First-principles data

DFT-r2SCAN predicts that Zn2V2O7 (zinc vanadium oxide) in P-1, No. 2 has a calculated least direct gap of 2.57 eV.
LAK predicts that P2 Si3 Zn1 in I-4m2, No. 119 has a formation energy of -0.2 eV per atom.
DFT-r2SCAN gives the (11-20) surface of U2Ir3Zn in P63/mmc a work function of 4.1 eV.
DFT-r2SCAN predicts that the Ag-Ir-Ga compound Ag2IrGa in P21/m, No. 11 has a magnetic moment of 0.0 μB per atom.
Experimentally, Ta0.8W0.2 (alloy, Im-3m) has a Young's modulus of 269 GPa (polycrystal, powder metallurgy, read from smoothed curve). DFT-r2SCAN gives Ta4W in I4/m a shear modulus of 75 GPa and a Young's modulus of 202 GPa.
r2SCAN+rVV10 gives Nb2MoTe4 in I4/mmm a density of 7.85 g/cm³, an energy above competing phases of 288 meV/atom, a cohesive energy of 4.41 eV/atom and a states at Fermi level of 0.54 per eV per atom.
r2SCAN+rVV10 gives the (101) surface of Fr2SrCdAt6 in I4/m (remark: may be polar) a surface energy of 0.4 J/m².
a learned potential, on a structure that the potential relaxed and DFT didn't gives LiScSi in F-43m a volume by a learned potential, on a structure that it relaxed and DFT didn't of 20.32 Å³ per atom, a formation energy by a learned potential, on a structure that it relaxed and DFT didn't of -0.393 eV per atom and an energy above rivals by a learned potential, on a structure that it relaxed and DFT didn't of 181 meV per atom.
DFT-HSE06 gives Mn2MoO6 (manganese molybdenum oxide) in P-1, No. 2 a magnetic moment of 0.0 μB per atom.
DFT-r2SCAN predicts that Mn13Si3 (manganese silicide) in P4mm, No. 99 (remark: the magnetic order is undecided) has a largest atomic moment of 3.63 μB, a magnetisation of 0.00 T and a size of the spin polarisation at Fermi level of 0.00 %.
DFT-r2SCAN predicts that the Nb-Co compound Nb5Co3 in P4/mmm, No. 123 has a shear modulus of 44 GPa and a Young's modulus of 121 GPa.
DFT-r2SCAN gives LiCa6Ni3O12 (lithium calcium nickel oxide) in C2, No. 5 a formation energy of -2.3 eV per atom.
r2SCAN+rVV10 gives LaCr3As3 (lanthanum chromium arsenide) in P4/nmm, No. 129 (remark: the magnetic order is undecided) a magnetic moment of 0.0 μB per atom.
DFT-r2SCAN gives Ga5Ge3 (gallium germanide) in P2/m, No. 10 (treated as non-magnetic) a density of 5.49 g/cm³, a cohesive energy of 3.19 eV/atom and a states at Fermi level of 0.183 per eV per atom.
DFT-r2SCAN predicts that Fe2Ir4ZnAl in P4/mmm has a formation energy of -0.5 eV per atom.
DFT-r2SCAN predicts that Al3NbO6 (aluminum niobium oxide) in C2/m, No. 12 has a volume of 10 Å³ per atom.
r2SCAN+rVV10 gives B24 Br6 F1 N22 O2 Sb5 in P1, No. 1 a density of 3.33 g/cm³, an energy above competing phases of 26 meV/atom and a cohesive energy of 6.08 eV/atom.
DFT-r2SCAN predicts that Cr2V2O2(BO4)(PO4) in C2 has a formation energy of -2.5 eV per atom.
DFT-r2SCAN gives HfSi6 (hafnium silicide) in Cmmm, No. 65 a formation energy of 0.1 eV per atom.
DFT-r2SCAN gives Ti3MnFe2N in F-43m a volume of 13 Å³ per atom.
DFT-r2SCAN gives Cu2AuGe (copper gold germanide) in P21/m, No. 11 a magnetic moment of 0.0 μB per atom.
r2SCAN+rVV10 predicts that K3P11 (potassium phosphide) in Pbcn, No. 60 has a shear modulus of 6 GPa and a Young's modulus of 15 GPa.
r2SCAN+U predicts that Na2CrMoO4 (sodium chromium molybdenum oxide) in P2/m, No. 10 has a formation energy of -2.1 eV per atom.
PBEsol+DMFT at 600 K with a fixed double counting gives Sc2Rh3In in P-3m1 a magnetic ions' share of the states at the poorer edge of the gap by DMFT, taken as 0 if there is no gap or a wide band sets it of 0.00 %.